r²SCAN+SOC run on tetragonal La2TaIr3Si4 in P-4m2, W(Ta), 1 in 4 finished: DOS within ~0.4 eV of EF = 0.561 states/eV per atom
r²SCAN run on hexagonal CaNi3Al2 in P6/mmm finished: length of lattice vector a = 5.249 Å, unit cell dimension c = 3.743 Å
PBEsol run on rhombohedral In3Ga4AlN8 in R3m, V(Ga)^0 (site 2 of 4), 48-atom cell finished: M_tot per cell = 2.954 μB, maximum site-projected spin moment = 0.528 μB
HSE06 run on monoclinic SrCa3Sn4O12 in Pm, V(O)^0 (site 8 of 8), 40-atom cell, from the pure elements finished: formation energy = 4.6 eV
PET-OMat-S (machine-learned potential) run on tetragonal Ni4AuGa3 in P4/mmm, V(Ga)^0 (site 3 of 3), 32-atom cell, from the pure elements finished: formation energy = 1.3 eV
PET-OMat-S+D3(BJ) (machine-learned potential) run on monoclinic ordered HgSe0.5S0.5 in P2_1/m finished: G_Hill = 10.93 GPa, aggregate Young's modulus Y (VRH) = 28.14 GPa, max. Γ phonon freq. (computed cell) = 308.5 cm^-1, ν_VRH = 0.287
r²SCAN run on delafossite LaCuO2, Na(Cu), 1 in 8 finished: substitutional energy = -1.1 eV
HSE12+SOC run on trigonal CsPdO6I in P312 finished: calculated band gap = 3.8 eV
r²SCAN run on Zr3Au2Al in I41/amd finished: length of lattice vector a = 8.739 Å, unit cell dimension c = 12.36 Å
vdW-DF3-opt1 run on (100) tetragonal LaY2Sc2 surface in P4/mbm, 9.1 Å film (remark: doubtful: it includes the strain energy of another functional's geometry) finished: surface energy per unit area = 1.0 J m-2
HSE06+D3(BJ) run on 2H-molybdenum diselenide, Y(Mo), 1 in 8 (remark: doubtful: it includes the strain energy of another functional's geometry) finished: substitutional energy = 0.8 eV
optB88-vdW run on trigonal TaWSe2Te2 in P3m1, V(Ta)^0 (next to 3 Se and 3 Te), 36-atom cell, from the pure elements (remark: doubtful: it includes the strain energy of another functional's geometry) finished: formation energy = 2.4 eV